- amorphous InGaZnO_x (In/Ga/Zn molar ratio 10/1/1), O atom (neighbours Ga at 1.88 Å (which has 3 O), In at 2.10 Å (5 O), In at 2.14 Å (5 O); 2.59 Å from the defect) at an O vacancy holding one H (charge -1; as H on metal; the missing O was bonded to 3 In; nearest metals Ga at 1.6 Å, In at 2.1 Å, In at 2.1 Å, In at 2.2 Å and In at 3.9 Å): r2SCAN ΔSCF (remark: not checked against measurements; a learned potential made the glass; it may ionize in a larger cell; metals trap two of the electrons, and in HSE06 such forms are almost never as stable as charge +1; without the cell's charged background, about 0.2 eV higher per unit of positive charge) O 1s core-level binding energy shift relative to the O average in the defect-free film -0.40 eV
- melt-quenched amorphous InGaZnO₄ (quench rate 270 K/ps), Ga atom (bonded to 4 O; 3.32 Å from the defect) at an O vacancy holding two H (charge +2; as one H on metal and a hydroxyl; the missing O was bonded to 3 Zn; nearest metals Zn at 1.8 Å, Zn at 2.2 Å, Zn at 2.5 Å, Zn at 3.2 Å and In at 3.7 Å): r2SCAN (remark: not checked against measurements; a learned potential made the glass; without the cell's charged background, about 0.2 eV higher per unit of positive charge; with the core hole its sign may differ) initial-state ΔBE(Ga 1s) vs. the Ga mean in the defect-free film -0.29 eV, Ga 1s binding energy shift in the initial-state approximation, relative to the same atom without the defect -0.22 eV
- model 2 of the a-SiO₂/a-InGaZnO₄ interface with a nearby O vacancy and added H, d_int = 3.4 Å (in a-InGaZnO₄, from interface #2): HISS (remark: one site in one model; a metastable level in HSE06; the glass itself may hold the carrier; the passivant doesn't stay bonded at the defect; includes a wider rearrangement of the stack; its depth differs with its charge; the same calculation in HSE06 missed its lab check) thermodynamic transition level ε(+3/+2) relative to the valence band maximum of amorphous InGaZnO₄ 3.13 eV
- hexagonal La2O3 (P-3m1), Sc on La's site, in its lowest form at each charge: r2SCAN (remark: not checked against measurements) defect relaxation volume in charge state +1 at EF = E_VBM -3.9 Å³, relaxation volume at charge +1, Fermi level at the bottom of the conduction band -3.6 Å³
- pair of neutral Li and Ag atoms in vacuum, lowest state found, φ defined by V(r) = (Z_1Z_2e²/4πε_0r)φ(r): scalar-relativistic r2SCAN (remark: not checked against measurements) ratio of the interatomic potential to the unscreened nuclear Coulomb repulsion at 0.35 Å 0.144, ratio of the interatomic potential to the unscreened nuclear Coulomb repulsion at 0.4 Å 0.115, ratio of the interatomic potential to the unscreened nuclear Coulomb repulsion at 0.45 Å 0.0932, ratio of the interatomic potential to the unscreened nuclear Coulomb repulsion at 0.5 Å 0.0763, ratio of the interatomic potential to the unscreened nuclear Coulomb repulsion at 0.6 Å 0.0532, ratio of the interatomic potential to the unscreened nuclear Coulomb repulsion at 0.7 Å 0.0380
- gas-phase dissociation SnMe3(SMe) → SnMe3 + SMe: B2GP-PLYP-D3(BJ)//ωB97X-D3(BJ) (remark: not checked against measurements) energy required to break the bond at T = 0 K 3.10 eV
- amorphous InGaZnO_x (In/Ga/Zn molar ratio 5/1/6), H atom (neighbours Zn at 1.63 Å (which has 3 O), Zn at 1.65 Å (3 O), In at 2.40 Å (3 O); nearest O at 2.45 and 2.72 Å) at an O vacancy holding one H (charge -1; as H on metal; the missing O was bonded to 2 In and 2 Zn; nearest metals Zn at 2.0 Å, Zn at 2.1 Å, In at 2.1 Å, In at 2.3 Å and In at 3.7 Å): LAK on r2SCAN geometries (remark: such values missed their lab check, which had only other elements; a learned potential made the glass; metals trap two of the electrons, and in HSE06 such forms are almost never as stable as charge +1; includes a lasting rearrangement of the glass) ²H QCC (C_Q) -0.055 MHz, quadrupolar asymmetry parameter ηQ 0.77
- gaseous SiH2Cl, name: chlorosilyl radical: binary-encounter-Bethe (BEB) theory on Hartree-Fock orbitals with an ωB97M-V threshold (remark: not checked against measurements) electron energy at which the ionization cross section peaks 63 eV
- bixbyite In₂O₃ (Ia3̄, cubic), N–Si complex (N_O–Si_In), charge +3, spin 1/2, on the In site with 6 O at a mean 2.19 Å, about C1 symmetry, nucleus: Si with 4 O at 1.73 to 1.82 Å and 1 N at 1.79 Å, part of the defect, 1.79 Å from the atom with the most spin: DD-PBE0 on HSE06 geometries (remark: the isotropic part lacks core polarization) ²⁹Si a_iso 32.6 MHz, ²⁹Si dipolar hyperfine coupling T (A∥ = a_iso + 2T) -0.18 MHz
- amorphous In-Zn-O with In:Zn = 1:1, O atom (neighbours Zn at 1.96 Å (which has 4 O), Zn at 2.09 Å (4 O), In at 2.20 Å (6 O), In at 2.40 Å (6 O); H at 2.23 Å; 2.23 Å from the defect) at interstitial H (charge 0; as H on metal; nearest metals Zn at 1.7 Å, Zn at 1.9 Å, Zn at 2.5 Å, Zn at 3.1 Å and Zn at 3.1 Å): LAK on r2SCAN geometries (remark: a learned potential made the glass; the structure isn't a minimum in HSE06; this form is never the stable one in HSE06) isotropic ¹⁷O hyperfine constant a_iso -57.1 MHz, principal value of A(¹⁷O) with the smallest magnitude -36.0 MHz, ¹⁷O hyperfine coupling Ayy (intermediate-magnitude principal value) -36.3 MHz, ¹⁷O hyperfine principal value (largest in magnitude) -98.9 MHz
- Cu (Fm3̄m, cubic), substitutional Si-Cl pair (both on Cu sites), 108-atom host supercell: r2SCAN pair separation r(Si–Cl) for the most stable structure identified 3.75 Å
- gas-phase bond fission of CF₂Br yielding CF₂ + Br: B2GP-PLYP-D3(BJ)//ωB97X-D3(BJ) (remark: not checked against measurements) energy required to break the bond at T = 0 K 1.44 eV
- amorphous In-Ga-O with In:Ga = 1:1, O atom (bonded to 1 In and 3 Ga; 3.75 Å from the defect) at interstitial H (charge +1; as a hydroxyl; nearest metals In at 2.7 Å, In at 2.7 Å, In at 2.7 Å, Ga at 3.0 Å and In at 3.3 Å): r2SCAN (remark: not checked against measurements; a learned potential made the glass; without the cell's charged background, about 0.2 eV higher per unit of positive charge; with the core hole its sign may differ) initial-state ΔBE(O 1s) vs. the O mean in the defect-free film 0.25 eV, O 1s binding energy shift in the initial-state approximation, relative to the same atom without the defect 0.16 eV
- monoclinic HfO₂, Sn at the Hf position: r2SCAN Bader charge on Sn for defect charge state q = 0 2.59 e, Bader charge on Sn for defect charge state q = -2 1.54 e
- a free-standing (001) film of 6 cation layers cut from anatase (I41/amd) TiO2, 2×2 cell, with 6 HF taken up on each face per 57 Å² cell: r2SCAN+rVV10 (remark: the same calculation in HSE06 missed its lab check; some molecules are loosely bound and turn easily; sensitive to the arrangement of H; the k-mesh can miss a band edge) ionization energy (IE) from the bulk VBM to the mean vacuum level of the two faces 7.87 eV
- amorphous Ga-Zn oxide (Ga:Zn = 5:1), O atom (bonded to 3 Ga; 3.97 Å from the defect) at interstitial H (charge -1; as H on metal; nearest metals Ga at 1.6 Å, Ga at 2.1 Å, Ga at 3.0 Å, Ga at 3.1 Å and Zn at 3.3 Å): LAK on r2SCAN geometries (remark: such values missed their lab check; a learned potential made the glass; usually not the lowest form at this charge; includes a lasting rearrangement of the glass) oxygen-17 quadrupolar coupling C_Q 3.03 MHz